Simulation summary

At the r²SCAN level, ZnGa5Al (P4/mmm) shows an optical dielectric constant (real part, 633 nm) of -58 and an ε_2 at 633 nm of 36.
At the r²SCAN level, Y2Ru5Ga9 (I4/mmm) shows an elastic shear modulus of 85.7 GPa, a Young modulus of 216 GPa, a Poisson ratio (ν) of 0.26, a ρ of 8.64 g/cm^3, a bulk modulus of elasticity of 152 GPa and a universal anisotropy index A^U of 0.13.
According to r²SCAN+rVV10 shifted to the HSE06 gap, RbPBr3 (P-1) has a long-wavelength index of refraction of 1.92, an ε_∞ of 3.68, a real part of the complex refractive index at 589 nm of 2.00, a long-wavelength birefringence of 0.240, a Δn at 589 nm of 0.294 and an Abbe no. of 15.
At the r²SCAN level, NaBa2CuO4 (P4/mmm) shows a mean atomic volume of 16 Å^3/atom.